First-principles data

r²SCAN with spin–orbit coupling + Boltzmann transport with a constant mean free path gives CrB-type YSi (Cmcm) (r2SCAN structure, axes c < a < b) (remark: the same calculation in r2SCAN missed its lab check; so anisotropic that a polycrystal's value can lie far from the mean) an apparent charge-carrier density from the modulus of the mean Hall constant at 295 K of 5.01 ×10²² cm⁻³ and a μH(295 K) per nm of mean free path of 0.700 cm2/V·s.
HSE06 + Boltzmann transport with a constant mean free path predicts that Li2Ta3N5 (C2/m, #12) (crystal structure from r²SCAN, cell edges b, c, a in order of increasing length) (remark: the same calculation in r2SCAN missed its lab check; so anisotropic that a polycrystal's value can lie far from the mean) has an apparent charge-carrier density from the modulus of the mean Hall constant at 295 K of 1.20 ×10²² cm⁻³ and a μH(295 K) per nm of mean free path of 2.26 cm2/V·s.
LAK + Boltzmann transport with a constant mean free path gives Lu5Si3C (P6_3/mcm, #193) (after r2SCAN structural relaxation) (remark: the same calculation in r2SCAN missed its lab check; so anisotropic that a polycrystal's value can lie far from the mean) an apparent charge-carrier density from the modulus of the mean Hall constant at 295 K of 0.910 ×10²² cm⁻³ and a μH(295 K) per nm of mean free path of 2.42 cm2/V·s.
HSE06 + Boltzmann transport with a constant mean free path gives Heusler Ni2NbGa (after r2SCAN structural relaxation) (remark: the same calculation in r2SCAN missed its lab check; the lattice has imaginary phonons at 295 K in one or more functionals) an apparent charge-carrier density from the modulus of the mean Hall constant at 295 K of 1.82 ×10²² cm⁻³ and a μH(295 K) per nm of mean free path of 2.51 cm2/V·s.
PBEsol + Boltzmann transport with a constant mean free path gives BaIn (Cmcm) (r2SCAN structure, axes c < a < b) (remark: the same calculation in r2SCAN missed its lab check; the mean Hall coefficient's sign depends on the scattering that is assumed) an apparent charge-carrier density from the modulus of the mean Hall constant at 295 K of 3.04 ×10²² cm⁻³ and a μH(295 K) per nm of mean free path of 0.398 cm2/V·s.
r²SCAN with spin–orbit coupling + Boltzmann transport with a constant mean free path gives Pd2PbBi (Cmc2_1, #36) (after r2SCAN structural relaxation, unit cell with b < a < c) (remark: the same calculation in r2SCAN missed its lab check) an apparent charge-carrier density from the modulus of the mean Hall constant at 295 K of 4.17 ×10²² cm⁻³ and a μH(295 K) per nm of mean free path of 0.649 cm2/V·s.
PBEsol + Boltzmann transport with a constant mean free path predicts that Nb4NiSi (P4/mcc, #124) (after r2SCAN structural relaxation) (remark: the same calculation in r2SCAN missed its lab check; so anisotropic that a polycrystal's value can lie far from the mean) has an apparent charge-carrier density from the modulus of the mean Hall constant at 295 K of 1.92 ×10²² cm⁻³ and a μH(295 K) per nm of mean free path of 2.14 cm2/V·s.
PBEsol + Boltzmann transport with a constant mean free path predicts that HfOsGe (P-62m) (r2SCAN structure) (remark: the same calculation in r2SCAN missed its lab check; so anisotropic that a polycrystal's value can lie far from the mean) has an apparent charge-carrier density from the modulus of the mean Hall constant at 295 K of 0.772 ×10²² cm⁻³ and a μH(295 K) per nm of mean free path of 5.09 cm2/V·s.